First-principles data

r2SCAN+SOC predicts that HfMo2SiC4 (P3m1) has a D(E) averaged from about 0.2 eV below to about 0.2 eV above EF of 0.203 states/eV per atom.
HISS gives HfTiGeSi3 (C2) a D(E) averaged from about 0.2 eV below to about 0.2 eV above EF of 0.259 states/eV per atom.
r²SCAN predicts that HgAt (F-43m) has a D(E) averaged from about 0.2 eV below to about 0.2 eV above EF of 0.709 states/eV per atom and an average electron speed at the Fermi level of 4.319 10⁵ m/s.
PBEsol gives SrAgIn (C2/m) a D(E) averaged from about 0.2 eV below to about 0.2 eV above EF of 0.576 states/eV per atom, a Voigt–Reuss–Hill shear modulus of 17.67 GPa, an E_Hill of 46.98 GPa, an orientationally averaged unscreened plasma frequency of 3.637 eV, a ρ0λ averaged over transport directions of 20.83 10⁻¹⁶ Ω m² and an isotropic Poisson ratio (VRH) of 0.329.
MS0 gives δ1-MoN a D(E) averaged from about 0.2 eV below to about 0.2 eV above EF of 0.525 states/eV per atom and an average electron speed at the Fermi level of 6.622 10⁵ m/s.
SOGGA gives ZrCu3S4 (P-43m) (remark: doubtful: the average over energy may be far from the value at the Fermi level itself, and can even change the other way) a D(E) averaged from about 0.2 eV below to about 0.2 eV above EF of 0.956 states/eV per atom.
PBEsol gives TiMoSi2C4 (P3m1) (pressure: 12 GPa) a D(E) averaged from about 0.2 eV below to about 0.2 eV above EF of 0.268 states/eV per atom.
r²SCAN predicts that Sc4AgAl3 (Pmmm) has a D(E) averaged from about 0.2 eV below to about 0.2 eV above EF of 0.631 states/eV per atom.
MVS predicts that HfPd3 (Pm-3m) has a D(E) averaged from about 0.2 eV below to about 0.2 eV above EF of 0.232 states/eV per atom and an average electron speed at the Fermi level of 3.213 10⁵ m/s.
HSE06 predicts that ZrAlZn (I4mm) has a D(E) averaged from about 0.2 eV below to about 0.2 eV above EF of 0.430 states/eV per atom, an average electron speed at the Fermi level of 5.825 10⁵ m/s, a Voigt–Reuss–Hill shear modulus of 39.89 GPa, an E_Hill of 105.7 GPa, a c11 of 166.1 GPa and a c12 of 65.50 GPa.
LDA predicts that Hf2Nb2Al3 (P6/mmm) has a D(E) averaged from about 0.2 eV below to about 0.2 eV above EF of 0.855 states/eV per atom.
r²SCAN predicts that NiCuSb2 (P-3m1) has a D(E) averaged from about 0.2 eV below to about 0.2 eV above EF of 0.359 states/eV per atom and an average electron speed at the Fermi level of 7.683 10⁵ m/s.